Ru(0001) with a quarter monolayer of atomic oxygen adsorbed at hcp hollows in a (2×2) arrangement, surface Ru atom (bonded to H and 9 Ru; 1.2 Å below the adsorbate-free surface's top heavy atom; one of 2 alike) beside reacted AsH3 (split into As (on Ru) and 3 × H (on Ru)), coverage 0.99 per nm² by r2SCAN on r2SCAN+rVV10 geometries (remark: other products may be lower) => atoms-in-molecules (AIM) charge on Ru in the ground state 0.05 e, atoms-in-molecules (AIM) charge on Ru with the core vacancy present and its charge counted -0.24 e
bare, unpassivated (110) RuAl, surface Ru atom (bonded to 6 Al and 4 Ru, and to S of the adsorbate; 0.1 Å above the adsorbate-free surface's top heavy atom; one of 2 alike) beside intact adsorbed SO2, coverage 1.00 per nm² by r2SCAN on r2SCAN+rVV10 geometries => atoms-in-molecules (AIM) charge on Ru in the ground state -1.36 e, atoms-in-molecules (AIM) charge on Ru with the core vacancy present and its charge counted -1.31 e